DFT-r2SCAN run on Mg6MnCrO8 (P4/mmm) finished: avg. spin mag. moment per Mn (own + induced) = 4.95 μB, avg. spin mag. moment per Cr (own + induced) = 4 μB
DFT-r2SCAN run on La2FeN3 (C2/c) finished: avg. spin mag. moment per Fe (own + induced) = 3.97 μB
DFT-r2SCAN run on MgCo2NiC (P4/mmm) (remark: With all its spins parallel, the crystal lies 27 meV per spin above this order in r2SCAN, which is far more than in the model. So its spins don't follow the model, and none of these values can be relied on) finished: avg. spin mag. moment per Co (own + induced) = 1.49 μB
DFT-r2SCAN run on Gd3WO6(BO3) (P63) finished: avg. spin mag. moment per Gd (own + induced) = 7 μB
DFT-r2SCAN run on Mg6ZnVO8 (P4/mmm) finished: avg. spin mag. moment per V (own + induced) = 2.95 μB
r2SCAN+U run on BaCrWO6 (C2) finished: avg. spin mag. moment per Cr (own + induced) = 2 μB
r2SCAN+U run on olivine LiNiAsO4 finished: avg. spin mag. moment per Ni (own + induced) = 2 μB
DFT-r2SCAN run on VCrGeC (P-3m1) (remark: With all its spins parallel, the crystal lies 72 meV per spin above this order in r2SCAN, which is far more than in the model. So its spins don't follow the model, and none of these values can be relied on) finished: avg. spin mag. moment per Cr (own + induced) = 2.32 μB
r2SCAN+U run on MnSn2F6 (C2/c) finished: avg. spin mag. moment per Mn (own + induced) = 5 μB
DFT-r2SCAN run on Zr2MnB2 (P4/mbm) finished: avg. spin mag. moment per Mn (own + induced) = 2.5 μB
r2SCAN+U run on CrTiO4 (P2/c) finished: avg. spin mag. moment per Cr (own + induced) = 2 μB
DFT-r2SCAN run on LaFe2Ga2B (P4/mmm) (remark: With all its spins parallel, the crystal lies 37 meV per spin above this order in r2SCAN, which is far more than in the model. So its spins don't follow the model, and none of these values can be relied on) finished: avg. spin mag. moment per Fe (own + induced) = 2.09 μB
DFT-r2SCAN run on MgRhF6 (P312) finished: avg. spin mag. moment per Rh (own + induced) = 1 μB
DFT-r2SCAN run on AgCrTiS4 (Cm) finished: avg. spin mag. moment per Cr (own + induced) = 3 μB
DFT-r2SCAN run on Ba2HfIrO6 (Fm-3m) finished: avg. spin mag. moment per Ir (own + induced) = 0.99 μB
DFT-r2SCAN run on CaVGe3 (P63/mmc) (remark: With all its spins parallel, the crystal lies 1.1 meV per spin above this order in r2SCAN, which is far less than in the model. So its spins don't follow the model, and none of these values can be relied on) finished: avg. spin mag. moment per V (own + induced) = 0.43 μB